First-principles data

Crystal, Space group, Theory, Result
Ruddlesden–Popper Ba3Zr2O7, -, DFT (r2SCAN), ΔEf -3.47 eV/atom
Cu12Co2Te13, P1, DFT (r2SCAN), atomic volume 25.2 Å³ per atom